Simulation summary

* rock salt NpP: r²SCAN formation energy -1.49 eV/atom
* Cu3I2Cl (C2/m, #12): r2SCAN+rVV10 net magnetic moment μ 0.00 μB/atom
* Li2SnO3 (C2/m, #12): r²SCAN modulus of rigidity 57.7 GPa, E 145 GPa
* CsNO2 (Cmcm, #63): r2SCAN+rVV10 formation energy -1.04 eV/atom [observed: CsNO2 (Pm-3m): formation enthalpy -85 kcal/mol (298 K)]
* (110)-oriented TlCl surface (Pm-3m, #221): HSE06, with the vacuum from r2SCAN+rVV10 HSE06 ionization potential 5.88 eV, electron affinity χ calculated with HSE06 3.15 eV
* 3R delafossite YCuO2: r2SCAN, with faces that a learned potential relaxed and DFT didn't E_f (5 nm NP, from slabs relaxed by MLIP, not DFT) -2.455 eV/atom
* Al2O3: α-Al2O3 with 1 C and 2 H added, structure 13dc4a: PBEsol energy relative to the initial configuration -5.81 eV
* (110)-oriented PaAu2Al surface (Fm-3m, #225): RPBE *CO adsorption energy ΔE from RPBE -2.14 eV